First-principles data

We ran PBEsol + harmonic transition-state theory on rescaled r2SCAN geometries and vibrations on F_{i} migration in HfB2 [P6/mmm, No. 191] (direction of highest diffusivity, in the (001) plane, exposed to F2 at 1 bar, treated as a dilute solid solution with no compound precipitation) (remark: not checked against measurements) and found that its log10 of the permeability in atoms/(m s) (100 °C) is -45.6, its log10 of the permeability in atoms/(m s) (400 °C) is -17.2 and its log10 of the permeability in atoms/(m s) (800 °C) is -4.0. We ran RPBE on WC [P-6m2] (WC-type structure, in uniaxial strain normal to (0001), lateral lattice held) and found that its true tensile stress (at 1.2% tensile strain) is 10.6 GPa, its true tensile stress (at 3% tensile strain) is 25.1 GPa, its true tensile stress (at 6% tensile strain) is 45.5 GPa, its true tensile stress (at 9% tensile strain) is 61.9 GPa and its true tensile stress (at 12% tensile strain) is 74.9 GPa. When Si_{Ge} in Ge4Se3S [P-1, No. 2] (ordered alloy, 2i, first shell of 1 S plus 2 Se averaging 2.53 Å, optimal growth conditions for this defect, elemental-referenced chemical potentials -1.06 eV for Si and 0 eV for Ge) is calculated with r2SCAN+rVV10 with HSE06 band edges (remark: not checked against measurements), the formation energy with Fermi level at valence band top (charge 0) is 1.49 eV and the formation energy with Fermi level in mid gap is 1.49 eV. When the In_{Si}–Pt_{Si} center in diamond cubic Si (total magnetic moment 1 μB for q = 0 and 0 μB for q = -1) is calculated with DD-r2SCAN (remark: from an extrapolated curve; such barriers missed their lab check, and real ones can be far lower), the classical capture barrier from the configuration-coordinate curves (electron capture at charge 0) is 0.11 eV. We ran LAK on r2SCAN geometries on ZnSe (F-43m) with 6.25% of the Zn atoms replaced by Al (1.4×10²¹ cm⁻³) (neutral dopants on a regular lattice, r2SCAN cell of the dopant-free crystal, SOC off) (remark: not checked against measurements) and found that its number of free electrons per dopant is 1. When CH3C adsorbed on Ir(100) (1.19 nm² of surface per periodic cell) is calculated with optB88-vdW//rev-vdW-DF2 (remark: the surface itself rearranges; a forced packing, past saturation), the mean formation energy per adsorbate (13.4 per nm², against CH4(g) and H2(g)) is 2.61 eV. When interstitial hydrogen in amorphous tin zinc oxide (Sn:Zn = 1:1) (total charge -1, r(Sn–H) = 1.72 Å, r(H···O) = 2.47 Å to the nearest O) is calculated with r2SCAN meta-GGA (remark: a learned potential made the glass; this method's wavenumbers just missed their lab check), the highest harmonic wavenumber of H is 1834 cm-1 and the Bader charge of H is -0.33 e. When the Al_{B}–Be_{B} center in h-BN (at the measured lattice, charge 0, spin 1/2, about C1 symmetry, nucleus: N with 1 B at 1.41 Å, 1 Be at 1.59 Å and 1 Al at 1.79 Å, with the most spin) is calculated with PBEsol on HSE06 geometries, the isotropic ¹⁴N hyperfine coupling a is 11.5 MHz, the axial ¹⁴N hyperfine coupling b (A∥ = a + 2b) is 26.6 MHz, the quadrupole coupling eQVzz/h of ¹⁴N is 3.87 MHz and the net spin on the atom (in its Voronoi cell) is 0.535 electrons. We ran r2SCAN+rVV10 + harmonic transition-state theory on rescaled r2SCAN geometries and vibrations on Ar_{i} migration in CoSi2 [Fm-3m, No. 225] (at the energy minimum Ar displaces one Co atom and sits on its lattice site) (remark: not checked against measurements; the small cell strains the saddle, raising its energy; one saddle of the network is mostly a move of host atoms, with an assumed prefactor; an unconverged hop may be higher; a lower path may have been missed) and found that its log10 of the diffusivity in m²/s (100 °C) is -48.3, its log10 of the diffusivity in m²/s (400 °C) is -29.6, its log10 of the diffusivity in m²/s (800 °C) is -21.0, its activation energy of diffusion (Arrhenius slope at 400 °C) is 3.10 eV and its log10 of the diffusion prefactor D0 in m²/s (400 °C) is -6.4. We ran r2SCAN+rVV10 on rev-vdW-DF2 geometries on an ordered monolayer of the aminosilane C15H35NOSi (O-H* + R-SiMe2(NMe2) → O-SiMe2R* + HNMe2, R = 11-hydroxyundecyl) on hydroxylated α-Al2O3(0001) (15.3 bridging OH/nm²) (packing density 2.04 molecules/nm², 2 per supercell) (remark: not checked against measurements) and found that its reaction energy per molecule (from the uncoated surface and the gas, negative if favourable) is -1.18 eV. When a Zn atom (bonded to 4 O; 3.94 Å from the defect) at an O vacancy (charge +2; the missing O was bonded to 2 Ga and 1 Zn; nearest metals Zn at 2.0 Å, Ga at 2.4 Å, Ga at 3.0 Å, Zn at 3.5 Å and In at 3.6 Å) in amorphous 1:4:1 indium-gallium-zinc oxide is calculated with r2SCAN meta-GGA (remark: such values missed their lab check; a learned potential made the glass), the quadrupole coupling C_Q of ⁶⁷Zn is -19.4 MHz and the field-gradient asymmetry η is 0.30. We ran r2SCAN meta-GGA on Si_Zr substitutional defect in amorphous ZrB2 (site average) (remark: not checked against measurements; a learned potential made the glass; some hops differ from the host atom's; sites were chosen for an easy hop of the host's atom) and found that its binding energy to a neighbouring Zr vacancy (positive if they attract) is 0.23 eV. We ran RPBE on an As dangling bond, one As, one Ga and one In backbond, near the Al2O3/In0.5Ga0.5As(001) interface with As-terminated In0.5Ga0.5As (1.3 Å into the In0.5Ga0.5As from interface 1, the upper As-terminated (001) face of In0.5Ga0.5As against Al2O3, total charge 0, reaction: among the atoms of As-H + HCl, a step that breaks As-H and As-H and forms H-H) (remark: one path at one site in one model; a more direct path may be much lower; not checked against measurements) and found that its energy of the transition state relative to the neutral passivated site alone and HCl in the gas is 1.76 eV. When nitrogen substituted on the oxygen site at the 180° domain wall on (010) in ferroelectric Pca2_1 Hf0.5Zr0.5O2 (with the tetragonal pattern kept and the polar layers in register, cations ordered in planes that alternate along c, at -1% biaxial strain across the polar axis, charge -1, defect at (0.25, 0.75, 0.25) of the non-polar parent's cell, 3-fold O site, one defect per 53 Å² of wall) is calculated with HSE06 on r2SCAN+rVV10 geometries (remark: not checked against measurements; the wall slides freely from some places; the wall is held partway through a step, so it depends on the defects' spacing; uncorrected for its images' field, which can attract the wall), the binding energy to the wall (positive if they attract) is 0.370 eV. We ran r2SCAN meta-GGA on an H atom (of a hydroxyl; nearest O at 0.987 and 1.90 Å; its O has Zn at 2.08 Å (which has 4 O), Zn at 2.08 Å (4 O), In at 2.17 Å (6 O)) at interstitial H (charge +1; as a hydroxyl; nearest metals Zn at 2.5 Å, Zn at 2.5 Å, In at 2.6 Å, In at 2.7 Å and In at 2.8 Å) in amorphous 1:3:2 indium-gallium-zinc oxide (remark: such values missed their lab check, which had only other elements; a learned potential made the glass) and found that its quadrupole coupling C_Q of ²H is 0.229 MHz and its field-gradient asymmetry η is 0.02. We ran RPBE ΔSCF on r2SCAN+rVV10 geometries on a surface Au atom (bonded to 9 Au, and to Cl of the adsorbate; level with the adsorbate-free surface's top heavy atom; one of 3 alike) beside the adsorbed product of the step MoO2Cl2 → MoO2Cl* + Cl* on bare Au(111) (coverage 0.86 per nm²) (remark: its lab check passed, but had no case like this; the real surface's full reconstruction is left out; the product may have lower forms) and found that its core-level Au 4f7/2 binding energy (from the Fermi level, calibrated to one measured line) is 83.55 eV and its core-level Au 4f7/2 binding-energy shift (relative to the substrate's own line) is -0.39 eV.